C1 I1 La1 [C2/m] | PBE+D3(BJ) | V/N: 27.8 Å³ per atom
S1 Se1 Te1 Zn3 [P3m1] | DFT (PBEsol) | V/N: 23.0 Å³ per atom
Br2 Cl4 K2 W1 [I4/mmm] | SevenNet-l3i5 (machine-learned potential) | V/N: 30.2 Å³ per atom
In1 Sb3 Se10 Sn4 [Pm] | PET-OMat-S (machine-learned potential) | V/N: 29.0 Å³ per atom
Co1 Ni1 Si4 [P4/nmm] | PET-OMat-S (machine-learned potential) | V/N: 13.0 Å³ per atom
Co3 Fe2 Ni3 [Pmmm] | PET-OMat-S (machine-learned potential) | V/N: 11.0 Å³ per atom
ordered Al0.5In1.5O3 [R3] | PBEsol+D3 | V/N: 11.4 Å³ per atom
Ge2 Hf1 Si2 Ti1 [C2] | PET-MAD-S 1.6 (machine-learned potential) | V/N: 15.9 Å³ per atom